First-principles data

Within r²SCAN, orthorhombic Ba$_2$AuSe [#59] is found to have an E$_{form}$ of -1.50 eV per atom. The (10$\bar{1}$0) surface of hexagonal VCu$_2$ [#191] (17.9 Å slab) was studied in HSE06 (remark: doubtful: it includes the strain energy of another functional's geometry), where its specific surface energy equals 2.40 J/m^2. The (001) surface of Nb5Se4 [I4/m] (6.8 Å film) was studied in MS0 (remark: doubtful: it includes the strain energy of another functional's geometry), where its specific surface energy equals 1.30 J/m^2. Within PBEsol, Ti substituting for La in La2Sn2O7 [Fd-3m] (1 in 8) (remark: doubtful: the moment doesn't fit the electron count, so bands are partly filled on this k-mesh) is found to have a total spin magnetic moment of the cell of 0.889 μB and a maximum local spin moment of 0.588 μB. Within optB88-vdW, the (11$\bar{2}$0) surface of hexagonal PtPd$_3$ [#187] (8.2 Å slab) is found to have a work function φ of 5.05 eV. monoclinic SnSiO$_4$ [#7] was studied in LAK (remark: doubtful), where its m$_h$* (harmonic average over directions) equals 2.710 m0. Within r²SCAN, the (010) surface of monoclinic Rb$_3$LuF$_6$ [#12] (13.1 Å slab) is found to have a VBM depth below vacuum of 6.67 eV. Within rVV10, Hf3SnSe8 [P2/m] is found to have an E$_{form}$ of -1.00 eV per atom.